Simulation summary

cuprite (Cu2O); GW (G0W0@LDA); calculated band gap: 1.40 eV; vs measured: band gap 2.17 eV
MoFeAl6 (C2/m); GGA-PBEsol; density of states within about 0.2 eV of the Fermi level: 0.540 states/eV per atom
Ge2SbGaTe5 (P3m1); rev-vdW-DF2; volume: 28.4 Å³/atom
Ba2RuNbO6 (P4/mmm), +3% (001) biaxial strain; GGA-PBE; lattice constant a: 4.225 Å; lattice constant c: 7.981 Å; density: 6.581 g/cm³; mean distance to the nearest neighbour: 2.197 Å; shortest distance from O to its first shell of neighbours: 1.942 Å; longest distance from O to its first shell of neighbours: 2.112 Å
Ge2SbScSe5, sheet, +2% biaxial strain in its plane; r2SCAN meta-GGA; calculated band gap: 0.80 eV
B2 LuAu (Pm-3m); DFT-LDA; density of states within about 0.2 eV of the Fermi level: 0.480 states/eV per atom; mean Fermi velocity: 7.032 10⁵ m/s
K2AgInBr6 (Fm-3m); PET-OMAD-S (machine-learned potential); shear modulus (Hill average): 9.55 GPa; Young's modulus (Hill average): 25.73 GPa; elastic constant C11: 48.08 GPa; elastic constant C12: 18.01 GPa; elastic constant C44: 6.99 GPa; Poisson's ratio (Hill average): 0.347
MgCdTe2 (P4/mmm), -0.5% axial strain in the [001] direction; PET-OMAD-S (machine-learned potential); energy relative to the unstrained cell: 0.201 meV/atom; uniaxial stress, positive in tension: -0.495 GPa
LiInS2 (Pna21); GGA-PBEsol; formation energy: -0.96 eV/atom
IrCoNiSi6 (Imm2); PET-OMat-S (machine-learned potential); shear modulus (Hill average): 44.45 GPa; Young's modulus (Hill average): 122.6 GPa
SnGeSi (Imm2); PET-OMat-S (machine-learned potential); formation energy: 0.10 eV/atom
InGaPAs (P3m1), -2.4% (0001) biaxial strain; DFT-LDA; volume: 22.7 Å³/atom